Simulation summary

AuCrGeS3 in Cmcm | r²SCAN | electron effective mass along [001] 0.43 m0 | effective mass of electrons along the crystallographic a axis 2.6 m0 | m_e*[010] 6.8 m0
Co(VO)2(PO4)2·4H2O in P-1 | r2SCAN+U shifted to the HSE06 gap | refractive index in the long-wavelength limit 1.70 | high-frequency relative permittivity 2.90 | 589 nm refractive index 1.72 | Δn(λ → ∞) 0.178 | refractive-index anisotropy at 589 nm 0.191 | Abbe no. 44
vanadium ruthenium phosphide (VRu2P) in Cmcm | r²SCAN | magnetic moment 0.00 μB/atom
thallium tungsten fluoride (Tl3WF6) in C2/m | r2SCAN+U | V/N 19.2 A^3/atom
Li7Mg intermetallic in Fm-3m | r²SCAN | volume-normalised absorption cross-section of a small spherical particle in water over 400–700 nm 62 μm²/μm³ | volume-normalised absorption cross-section of a small spherical particle in water over 700–1350 nm 1.2 μm²/μm³
ScZr2Ir3 intermetallic in P4/mmm | r²SCAN | hyperbolic spectral bandwidth Δ(ħω) 0.00 eV | avg. Im ε_inter for λ from 800 to 2500 nm 24
CsTlGeO4 in P21/m | r2SCAN + SOC | spin splitting of the valence band 0.00 meV | linear spin-splitting coefficient for holes 0.00 eV Å | conduction-electron spin splitting 0.00 meV | conduction-band spin-splitting coefficient α 0.00 eV Å
HfRh6SiP3 in P-6 | r²SCAN | bare intraband plasma frequency ħω_p 2.12 eV | lowest unscreened intraband plasma energy over electric-field directions 1.58 eV | position of the lowest plasmon resonance 22.44 eV | α_s (opaque sample) 48 % | T_lum (film thickness 10 nm) 20 % | hyperbolic spectral bandwidth Δ(ħω) 0.00 eV
henmilite (Ca2Cu[B(OH)4]2(OH)4) in P-1 | r²SCAN | bulk-to-shear modulus ratio 1.95 | longitudinal sound velocity v_L 5.36 km/s | sound velocity v_T (shear mode) 2.96 km/s | mean acoustic wave velocity 3.29 km/s | Debye temperature 483 K | minimal lattice thermal conductivity (k_min) 1.5 W m-1 K-1
Ba2Mg6Au3 intermetallic in P-62m | r²SCAN | reflectance (λ = 450 nm) 72 % | reflectance (λ = 550 nm) 71 % | reflectance (λ = 633 nm) 77 % | reflectance (λ = 650 nm) 77 %
ZrTi3Ru2 intermetallic in P4/mmm | r²SCAN | ε_2^inter(3 eV) 26 | ε_2^inter(5 eV) 11
ScMn2Ni9 intermetallic in P4/mmm | r²SCAN | saturation magnetization 0.96 T | Fermi-level spin polarization -13 %
zirconium titanium nickel arsenide (Zr2TiNi4As4) in Pm | r²SCAN | V/N 15.6 A^3/atom
C3H3N5O4 in P21/c | r2SCAN+rVV10 | hole eff. mass (7° from bc-plane normal) 4.0 m0 | hole mass along the b-axis 8.1 m0 | hole eff. mass (7° from c) 20 m0
NiSe2O5 in C2/c | r2SCAN+U+rVV10 shifted to the HSE06 gap | refractive index along the b axis at 589 nm 2.02 | refractive index at 589 nm in a direction 3° from the a axis 2.10 | RI at 589 nm (close to the ab-plane normal) 2.11
Sc3MnPd12 intermetallic in P4/mmm | r²SCAN | intraband plasma frequency 4.24 eV | rms Fermi velocity ⟨v_F²⟩^(1/2) 3.79 ×10⁵ m/s | product of electrical resistivity ρ and carrier mean free path λ 13.0 ×10⁻¹⁶ Ω m² | lowest free-carrier plasma energy 3.69 eV | maximum plasma frequency 4.49 eV | resistivity–mean free path product along the best axis 11.7 ×10⁻¹⁶ Ω m²
CsCoPO4 in P2_1/c | r2SCAN+U shifted to the HSE06 gap | refractive index in the long-wavelength limit 1.63 | high-frequency relative permittivity 2.65 | 589 nm refractive index 1.65 | Δn(λ → ∞) 0.004 | refractive-index anisotropy at 589 nm 0.004 | Abbe no. 55
Sc3AgGa3 intermetallic in C2/m | r²SCAN | Ga 4p orbital occupancy per atom 2.7 | DOS-weighted average of E − E_F over occupied Ga 4p states -2.31 eV
Cs2MgI2Br2 in I4/mmm | r2SCAN+rVV10 | mean Bader basin volume V_Bader of Cs 40.9 Å^3 | mean Bader basin volume V_Bader of Mg 6.2 Å^3 | mean Bader basin volume V_Bader of I 46.9 Å^3 | mean Bader basin volume V_Bader of Br 46.2 Å^3
Ti8RhPd3 intermetallic in P4/mmm | r²SCAN | volume-normalised absorption cross-section of a small spherical particle in water over 400–700 nm 15 μm²/μm³ | volume-normalised absorption cross-section of a small spherical particle in water over 700–1350 nm 3.9 μm²/μm³
yttrium magnesium palladium silicide (Y3Mg3PdSi2) in P-62m | r²SCAN | volume-normalised absorption cross-section of a small spherical particle in water over 400–700 nm 15 μm²/μm³ | volume-normalised absorption cross-section of a small spherical particle in water over 700–1350 nm 5.6 μm²/μm³
scandium molybdenum ruthenium boride (Sc3Mo3Ru10B4) in Amm2, 99Ru Mössbauer effect | r²SCAN | mean isomer shift δ with respect to metallic ruthenium -0.10 mm/s
Sc6Rh2Al in Immm | r²SCAN | V/N 20.7 A^3/atom
Ba2Pd4AlSn intermetallic in P-3m1 | r²SCAN | reflectance (λ = 450 nm) 45 % | reflectance (λ = 550 nm) 43 % | reflectance (λ = 633 nm) 48 % | reflectance (λ = 650 nm) 51 %